Simulation summary

r2SCAN+rVV10 gives a surface Cu atom (bonded to 9 Cu, and to O of the adsorbate; 0.1 Å above the adsorbate-free surface's top heavy atom) beside intact adsorbed Co(CO)3(NO) on pristine Cu(111) (coverage 1.14 × 10¹⁴ cm⁻²) a min. Cu-Cu bond distance of 2.46 angstrom, a largest bonded Cu–Cu distance of 2.64 angstrom and a Cu–O(ads) bond length of 2.03 angstrom.